Randomly placed Ni atoms on Al sites in Ni2Al3 [P-3m1] (12.0 per 100 lattice sites, or 20% of the Al sites) was studied in PBEsol, where its shortest distance from Al to the nearest Al equals 2.64 Å, its shortest distance from Al to the nearest Ni equals 2.30 Å and its shortest distance from Ni to the nearest Ni equals 2.32 Å. Within PBEsol, randomly placed Cu atoms on Al sites in Cu3Al [Pmmn] (6.2 per 100 lattice sites, or 25% of the Al sites) is found to have a shortest distance from Al to the nearest Al of 3.60 Å, a shortest distance from Al to the nearest Cu of 2.54 Å and a shortest distance from Cu to the nearest Cu of 2.52 Å. A random distribution of aluminum vacancies in monoclinic AuAl [P21/m] (6.0 defects per 100 lattice sites, i.e. 12% of the Al sublattice) was studied in PBEsol (remark: the perfect host distorts too; a cell changed shape, which a film might not allow), where its shortest distance from Al to the nearest Al equals 2.78 Å, its shortest distance from Al to the nearest Au equals 2.48 Å and its shortest distance from Au to the nearest Au equals 2.76 Å. Within PBEsol, Al randomly substituted for Ti in hexagonal trititanium aluminide [P63/mmc] (6.2 defects per 100 lattice sites, i.e. 8% of the Ti sublattice) is found to have a shortest distance from Al to the nearest Al of 2.77 Å, a shortest distance from Al to the nearest Ti of 2.73 Å and a shortest distance from Ti to the nearest Ti of 2.72 Å. non-crystalline Co65Al35 (melt-quenched, begun with parallel moments) was studied in PBEsol (remark: one sample is partly crystalline; a learned potential made the glass), where its shortest distance from Al to the nearest Al equals 2.48 Å, its shortest distance from Al to the nearest Co equals 2.26 Å and its shortest distance from Co to the nearest Co equals 2.16 Å. non-crystalline Ni5Al3 (liquid-quenched) was studied in PBEsol (remark: a learned potential made the glass), where its shortest distance from Al to the nearest Al equals 2.52 Å, its shortest distance from Al to the nearest Ni equals 2.21 Å and its shortest distance from Ni to the nearest Ni equals 2.24 Å. Within PBEsol, non-crystalline RhAl (liquid-quenched) (remark: a learned potential made the glass) is found to have a shortest distance from Al to the nearest Al of 2.49 Å, a shortest distance from Al to the nearest Rh of 2.30 Å and a shortest distance from Rh to the nearest Rh of 2.59 Å. Within PBEsol, non-crystalline PtAl (liquid-quenched) (remark: a learned potential made the glass) is found to have a shortest distance from Al to the nearest Al of 2.59 Å, a shortest distance from Al to the nearest Pt of 2.35 Å and a shortest distance from Pt to the nearest Pt of 2.65 Å. amorphous Ru65Al35 (melt-quenched) was studied in PBEsol (remark: a learned potential made the glass), where its shortest distance from Al to the nearest Al equals 2.47 Å, its shortest distance from Al to the nearest Ru equals 2.38 Å and its shortest distance from Ru to the nearest Ru equals 2.36 Å. Within PBEsol, anti-site disordering in monoclinic CuAl [C2/m] (chemical long-range order 0.00 on a scale from 0 for random to 1 for ordered) (remark: the lattice partly rebuilt itself on relaxing; a cell changed shape, which a film might not allow; not fully relaxed) is found to have a shortest distance from Al to the nearest Al of 2.55 Å, a shortest distance from Al to the nearest Cu of 2.34 Å and a shortest distance from Cu to the nearest Cu of 2.39 Å. Within PBEsol, anti-site disordering in orthorhombic HfAl [Cmcm] (chemical long-range order 0.75 on a scale from 0 for random to 1 for ordered) (remark: a cell changed shape, which a film might not allow) is found to have a shortest distance from Al to the nearest Al of 2.56 Å, a shortest distance from Al to the nearest Hf of 2.70 Å and a shortest distance from Hf to the nearest Hf of 2.72 Å. Within PBEsol, randomly placed Al vacancies in LiAl [Fd-3m] (6.2 per 100 lattice sites, or 12% of the Al sites) (remark: many defects may have changed form on relaxing) is found to have a shortest distance from Al to the nearest Al of 2.56 Å, a shortest distance from Al to the nearest Li of 2.63 Å and a shortest distance from Li to the nearest Li of 2.57 Å. Within PBEsol, randomly placed Al atoms on Zr sites in ZrN [Fm-3m] (12.0 per 100 lattice sites, or 24% of the Zr sites) is found to have a shortest distance from Al to the nearest Al of 2.95 Å, a shortest distance from Al to the nearest Zr of 3.04 Å, a shortest distance from Al to the nearest N of 1.99 Å, a shortest distance from Zr to the nearest Zr of 3.09 Å, a shortest distance from Zr to the nearest N of 2.19 Å and a shortest distance from N to the nearest N of 2.78 Å. amorphous PdAl (melt-quenched) was studied in PBEsol (remark: a learned potential made the glass), where its shortest distance from Al to the nearest Al equals 2.60 Å, its shortest distance from Al to the nearest Pd equals 2.38 Å and its shortest distance from Pd to the nearest Pd equals 2.62 Å. Al randomly substituted for Mo in tetragonal dimolybdenum nitride [I41/amd] (6.2 defects per 100 lattice sites, i.e. 9% of the Mo sublattice) was studied in PBEsol (remark: the perfect host distorts too; even the perfect host changes shape in PBEsol, so it may not keep this structure), where its shortest distance from Al to the nearest Al equals 2.82 Å, its shortest distance from Al to the nearest N equals 1.95 Å, its shortest distance from Al to the nearest Mo equals 2.66 Å, its shortest distance from N to the nearest N equals 2.72 Å, its shortest distance from N to the nearest Mo equals 2.05 Å and its shortest distance from Mo to the nearest Mo equals 2.60 Å. Within PBEsol, Ni randomly substituted for Al in cubic nickel monoaluminide [Pm-3m] (2.8 defects per 100 lattice sites, i.e. 6% of the Al sublattice) is found to have a shortest distance from Al to the nearest Al of 2.82 Å, a shortest distance from Al to the nearest Ni of 2.39 Å and a shortest distance from Ni to the nearest Ni of 2.43 Å. Within PBEsol, randomly placed Al atoms on Ta sites in Ta2N [P-3m1] (6.1 per 100 lattice sites, or 9% of the Ta sites) is found to have a shortest distance from Al to the nearest Al of 2.73 Å, a shortest distance from Al to the nearest N of 2.09 Å, a shortest distance from Al to the nearest Ta of 2.79 Å, a shortest distance from N to the nearest N of 2.82 Å, a shortest distance from N to the nearest Ta of 2.12 Å and a shortest distance from Ta to the nearest Ta of 2.87 Å. A random distribution of molybdenum vacancies in cubic Mo3Al [Pm-3n] (12.0 defects per 100 lattice sites, i.e. 16% of the Mo sublattice) was studied in PBEsol, where its shortest distance from Al to the nearest Al equals 3.72 Å, its shortest distance from Al to the nearest Mo equals 2.57 Å and its shortest distance from Mo to the nearest Mo equals 2.28 Å. Ti randomly substituted for Al in tetragonal titanium aluminide [P4/mmm] (2.9 defects per 100 lattice sites, i.e. 6% of the Al sublattice) was studied in PBEsol, where its shortest distance from Al to the nearest Al equals 2.78 Å, its shortest distance from Al to the nearest Ti equals 2.78 Å and its shortest distance from Ti to the nearest Ti equals 2.74 Å.